Simulation summary

## [Mg(OH)(H$_{2}$O)$_{5}$]+ (solvent: water), octahedral, singlet
ωB97M-V/SMD//B3LYP-D4 with no outer waters results
bond order between magnesium and coordinated OH⁻ from Wiberg analysis: 0.15
lowest Wiberg index between magnesium and an aqua ligand: 0.08
maximum magnesium–water bond order (Wiberg): 0.09